formula; case; theory; remark; result
CoH(PF3)4 adsorbed on Co/Si-terminated CoSi(100) precovered with 5.1 CH3 per nm²; 1.56 nm² cell; RPBE//rev-vdW-DF2; "the same calculation in rev-vdW-DF2 missed its lab check on clean surfaces; it may split as it lands"; "surface binding energy of the adsorbate, Eb (negative if bound) 0.24 eV; change in adsorbate binding energy from the clean surface (positive = weakened, negative = strengthened) -0.34 eV"
MeOH adsorbed on AlN(0001), with three F for every four top Al atoms; associative (non-dissociative) adsorption at 1.00 nm⁻²; rev-vdW-DF2//r²SCAN+rVV10; "not checked against measurements; the slab has an unscreened polarization field; a bond of the surface opens"; adsorption energy, negative when adsorption is favourable -2.22 eV
IrCl(CO)3 adsorbed on the mixed aluminum/iridium-terminated (110) face of IrAl already carrying 3.9 aluminum adatoms per square nanometer; slab cell with a surface area of 1.02 nm²; optB88-vdW//rev-vdW-DF2; "the same calculation in rev-vdW-DF2 missed its lab check on clean surfaces; an adsorbed state may be short-lived; it may split as it lands"; surface binding energy of the adsorbate, Eb (negative if bound) -3.00 eV
Ir(CH2CHCH2)3 adsorbed on Ir(211) already carrying 7.7 CO adsorbates per square nanometre; slab cell with a surface area of 1.82 nm²; rev-vdW-DF2; this method missed its lab check on clean surfaces; "surface binding energy of the adsorbate, Eb (negative if bound) -2.50 eV; change in adsorbate binding energy from the clean surface (positive = weakened, negative = strengthened) 3.02 eV"
MoO2Cl2 adsorbed on GaN(0001) with 3/4 of the surface Ga atoms capped by H; associative (non-dissociative) adsorption at 0.95 nm⁻²; RPBE-D3//r²SCAN+rVV10; "not checked against measurements; the slab has an unscreened polarization field; at best metastable, as a reacted form is lower in r2SCAN+rVV10; a bond of the surface opens"; adsorption energy, negative when adsorption is favourable -1.45 eV
HCN at Al-terminated ZrAl3(110) (D0₂₃ phase); -; optB88-vdW//rev-vdW-DF2; the same calculation in rev-vdW-DF2 missed its lab check; "surface binding energy of the adsorbate, Eb (negative if bound) -1.86 eV; reaction energy to form it from the gases CH4, NH3 and H2 1.24 eV"
SiH3Cl on Si-precovered (14.4 Si/nm²) Ru/Si-terminated CsCl-type RuSi(110); slab cell with a surface area of 0.97 nm²; r²SCAN+rVV10//rev-vdW-DF2; the same calculation in rev-vdW-DF2 missed its lab check on clean surfaces; surface binding energy of the adsorbate, Eb (negative if bound) -0.32 eV
Ru(cod)(CO)3 adsorbed on Ru(0001) precovered with 7.5 O per nm²; 1.59 nm² cell, cod: 1,5-cyclooctadiene; RPBE//rev-vdW-DF2; "the same calculation in rev-vdW-DF2 missed its lab check on clean surfaces; a ligand is bound by another atom than usual"; "surface binding energy of the adsorbate, Eb (negative if bound) -0.12 eV; change in adsorbate binding energy from the clean surface (positive = weakened, negative = strengthened) 1.22 eV"